* trigonal ordered Sn<sub>0.0625</sub>Si<sub>0.9375</sub> [P3m1], neutral Si vacancy (site 5 of 15), in the silicon-rich limit, using a cell of 64 atoms: DFT-r2SCAN (remark: doubtful: the cell, or its vacuum, may be too small for this result) defect formation energy 2.92 eV
* triclinic K<sub>2</sub>SnSe<sub>3</sub> [P-1], neutral Sn self-interstitial, 36-atom cell, μ<sub>i</sub> = μ<sub>i</sub>(pure element): r²SCAN+SOC (remark: doubtful: it includes the strain energy of another functional's geometry) defect formation energy 0.92 eV